Simulation summary

Formula  Theory  Remark  Activation barrier from the separately adsorbed reactants [eV]
the reaction Mo(N(CH3)2)2* + H* → Mo(N(CH3)2)* + HN(CH3)2* on Mo(111)  rev-vdW-DF2  this method missed its lab check; a lower minimum lies just before the saddle  1.47
O-assisted conversion of the EtCp ligand on Ru(10-11) (EtCp* + O* → cyclo[C(CH2CH2)CHCHCHCH]* + OH*)  r2SCAN+rVV10//rev-vdW-DF2  the same calculation in rev-vdW-DF2 missed its lab check  1.57
Ir(C2H5)Cl2* + H* → IrCl2* + C2H6* on Ir(111)  r2SCAN+rVV10//rev-vdW-DF2  the same calculation in rev-vdW-DF2 missed its lab check  0.74
NH3* + Cl* → NH2* + HCl* on Rh(211)  RPBE//rev-vdW-DF2  only an estimate, as no saddle converged; a reactant or product has no intact minimum  2.03
the reaction SiCl* + H* → HCl* + Si* on Ni-terminated δ-Ni2Si(100) (axes b < a < c)  rev-vdW-DF2  this method missed its lab check  1.26
Ta(CH3)3Cl2 + AlH(CH3)2 → Ta(CH3)3Cl + AlH(CH3)2Cl reaction with all species adsorbed on Al-terminated Al3Ta(110)  optB88-vdW//rev-vdW-DF2  the same calculation in rev-vdW-DF2 missed its lab check; an adsorbed state has a lower form, perhaps behind a barrier; DFT didn't follow the whole path  0.52
MoF5* + H* -> MoF4* + HF* step on the Si-terminated tetragonal MoSi2(112) slab  rev-vdW-DF2  this method missed its lab check; only an estimate, as no saddle converged; further bonds break past the saddle  1.60